DFT results

When MgV3O6 (space group P1) is calculated with r²SCAN+U, the spin splitting between the valence band edges is 2.47 eV and the width of the fully spin-polarized energy window above the CBM is 1.07 eV.
We ran r²SCAN+rVV10 on intermetallic In3SnBi (space group C2/m, #12) and found that its electronic density of states N(EF) with SO coupling is 0.45 per eV per atom.
We ran r²SCAN shifted to the HSE06 gap+SOC on Fr3Pb2F7 (space group I4/mmm) and found that its optical absorption edge at 1 μm⁻¹ (direct transitions only) is 3.33 eV, its computed absorption onset energy minus bandgap is 0.01 eV, its optical absorption edge at 10 μm⁻¹ (direct transitions only) is 4.69 eV, its α at 589 nm (direct transitions only) is 0.00 per μm and its ideal solar cell efficiency for a 0.5 μm thick absorber with direct absorption only is 2.0 %.
We ran r²SCAN+rVV10 on the calcium tin bromide Ca3SnBr8 (space group R-3m, #166) and found that its energy separation ΔE to the next valence band is 1.00 eV.
We ran r²SCAN+U+rVV10 on the zinc cobalt iodide ZnCoI4 (space group I41/a, #88) and found that its magnitude of CQ(Co) is 3.11 MHz, its highest nuclear quadrupole resonance frequency of cobalt is 0.667 MHz, its electric field gradient (EFG) Vzz at iodine nuclei is -37.7 ×10²¹ V/m², its EFG asymmetry (I) is 0.68, its magnitude of CQ(I) is 627 MHz and its highest nuclear quadrupole resonance frequency of iodine is 175 MHz.
We ran r²SCAN on MgZr4Zn5 (space group P4/mmm) and found that its electric field gradient (EFG) Vzz at magnesium nuclei is -0.98 ×10²¹ V/m², its EFG asymmetry (Mg) is 0.00, its magnitude of CQ(Mg) is 4.72 MHz and its highest nuclear quadrupole resonance frequency of magnesium is 1.42 MHz.
When intermetallic Ba2GaSn6 (space group Fm-3m, #225) is calculated with r²SCAN, the ħω_p is 3.19 eV, the root-mean-square Fermi velocity is 5.18 ×10⁵ m/s and the product of resistivity and mean free path is 26.9 ×10⁻¹⁶ Ω m².
We ran GW (G0W0@HSE06) on Zr2TiSe6 (space group C2/m) and found that its computed E_gap is 0.92 eV.
When Rb2HgCl2F2 (space group I4/mmm, #139) is calculated with r²SCAN+rVV10, the fluorine 2p occupation number per atom is 5.8 and the centre of gravity of the occupied F 2p states with respect to the top of the valence band is -2.51 eV.
When the strontium palladium zinc germanide Sr2PdZn3Ge4 (space group P-4m2, #115) is calculated with r²SCAN, the real part of the dielectric constant at a wavelength of 633 nm is -0.88 and the dielectric loss factor ε″ at 633 nm wavelength is 8.3.
We ran r²SCAN+U on the silver manganese zirconium oxide Ag3Mn4ZrO12 (space group Im-3, #204) and found that its C_abs/V of a small sphere in water (400–700 nm) is 15 μm²/μm³ and its C_abs/V of a small sphere in water (700–1350 nm) is 12 μm²/μm³.
When the barium palladium platinum antimonide Ba2PdPt4Sb3 (space group P-4m2, #115) is calculated with r²SCAN, the enthalpy of formation is -0.80 eV/atom.
We ran r²SCAN+rVV10 on CaEuPBr (space group R3m, #160) and found that its bromine 4p occupation number per atom is 5.5 and its EF-referenced center of mass of the occupied Br 4p partial DOS is -5.97 eV.
When intermetallic Ir2Zn5Ga (space group Immm, #71) is calculated with r²SCAN, the enthalpy of formation is -0.24 eV/atom.
When the barium copper protactinium sulfide Ba2CuPaS5 (space group Cmc21, #36) is calculated with r²SCAN+rVV10, the V/N is 25.5 Å³ per atom.
We ran r²SCAN on intermetallic VNiIr2 (space group P4/mmm, #123) and found that its mean imaginary dielectric constant ε₂ due to interband transitions at wavelengths of 800 to 2500 nm is 59.